Simulation summary

FeOBr (space group P2/c) by rVV10 -> calculated widest gap near the Fermi level 0.212 eV, calculated gap between filled and empty levels 0.212 eV
P1 Se2 Y3 (space group P-3m1, #164) by DFT-r2SCAN -> volume 23.6 Å³/atom
Sc3Ti5N8 (scandium titanium nitride) (space group R-3m, #166), point defect O_N (next to 3 Sc and 3 Ti), x_O = 12.5% by MS0 -> density of states within about 0.4 eV of the Fermi level 0.364 states/eV per atom
KLaS2 (space group R-3m), (11-20) surface, 8.5 Å film by HSE12s -> electron affinity 1.66 eV
Mg-Sc-Ru-Al compound MgSc2Ru4Al (space group P4/mmm, #123), point defect Ge_Al, on 1 of 4 sublattice sites by HSE03 -> density of states within about 0.4 eV of the Fermi level 0.744 states/eV per atom
Pt-Sn compound Pt3Sn (space group P63/mmc, #194), (0001) facet, 4.6 Å thin film by DFT-PBEsol -> work function 5.14 eV
Ta-Mo compound TaMo7 (space group P4/mmm, #123), neutral point defect V_Mo (site 1 of 4), tantalum-rich, 32 atoms/cell by PET-MAD-S 1.6 (machine-learned potential) -> formation energy 3.48 eV
ZnMoO4 (zinc molybdenum oxide) (space group P21/c, #14), vanadium replacing Mo, on 1 of 4 sublattice sites by DFT-HSE06 -> calculated widest gap near the Fermi level 3.969 eV, calculated gap between filled and empty levels 1.285 eV, net spin moment of the cell 1 μB, largest spin moment on one atom 0.426 μB [experiment: undoped ZnMoO4 (wolframite, P2/c): band gap = 3.22 eV]
Mo1 Pt1 Se8 V1 W1 (space group P2, #3) by DFT (LDA) -> density of states within about 0.4 eV of the Fermi level 0.480 states/eV per atom
In1 Sb5 Se4 Te5 (space group Cm, #8) by r2SCAN+D3(BJ) -> lattice constant a 21.55 Å, lattice constant b 4.151 Å, lattice constant c 11.21 Å, density 6.121 g/cm³, mean distance to the nearest neighbour 2.873 Å, β of the conventional cell 114.9 °
ZnAs2 (space group P43212), In substituting for Zn, 1 in 16 by DFT-r2SCAN -> lattice constant a 5.407 Å, lattice constant c 19.40 Å, mean distance from the doped site to its 4 nearest neighbours 2.636 Å, change in volume per atom 1.354 %
Mo-Ru compound Mo8Ru (space group I4/mmm, #139), (110) facet, 19.8 Å thin film by PET-OMAD-S (machine-learned potential) -> surface energy 3.05 J/m2